When SbAs in R3m is calculated with r²SCAN+D4, the enthalpy of formation is -0.01 eV per atom.

We ran PBEsol, with HSE06's band energies on defect chalcopyrite Ga2HgS4 and found that its electron mobility weighted by the density-of-states effective mass to the power 3/2 is 26 cm² V⁻¹ s⁻¹ and its electron mobility μ_e in the [001] direction is 220 cm² V⁻¹ s⁻¹.

We ran DFT (LDA) on Th2CN in R-3m and found that its theoretical band gap E_g is 0.00 eV.

When calcium scandium telluride (CaSc2Te4) in P2/m is calculated with DFT-r2SCAN, the density ρ is 4.78 g cm⁻³, the energy above the convex hull of competing phases is 14 meV per atom and the cohesive energy is 4.31 eV per atom.

We ran DFT-r2SCAN on BaGe7N10 in Pc and found that its static k value is 17.4.

When yttrium hafnium oxide (Y2HfO5) in Cmcm is calculated with r²SCAN+rVV10, the density ρ is 5.88 g cm⁻³, the energy above the convex hull of competing phases is 69 meV per atom and the cohesive energy is 7.56 eV per atom.

We ran HSE06+D3 on ordered As2Te1.5S1.5 in Pmc21 and found that its enthalpy of formation is 0.01 eV per atom.

When CdCuSeI in Pna21 is calculated with r²SCAN+rVV10, the density ρ is 5.72 g cm⁻³, the energy above the convex hull of competing phases is 81 meV per atom and the cohesive energy is 2.83 eV per atom.